A Ga atom (with a share of the trapped electrons; neighbours O at 1.87, 1.92 and 1.96 Å; nearest metal Zn at 2.35 Å; 2.56 Å from the defect) at interstitial H (charge -1; as a hydroxyl; nearest metals Zn at 2.3 Å, Zn at 2.5 Å, Ga at 2.6 Å, Zn at 2.6 Å and Ga at 2.7 Å) in am-InGaZnO₄ was studied in r2SCAN ΔSCF (remark: not checked against measurements; a learned potential made the glass; metals trap two of the electrons, and in HSE06 such forms are almost never as stable as charge +1; without the cell's charged background, about 0.2 eV higher per unit of positive charge), where its Ga 2p BE shift vs. mean Ga BE of the defect-free film equals -0.58 eV.

Within r2SCAN ΔSCF, a Ga atom (neighbours O at 1.86, 1.88, 1.89, 1.93 and 2.06 Å; nearest metal Ga at 2.88 Å) in am-Ga₂O₃ (quenched, defect-free, sample ID 2) (remark: not checked against measurements; a learned potential made the glass) is found to have a Ga 2p BE shift vs. mean Ga BE of the defect-free film of -0.20 eV.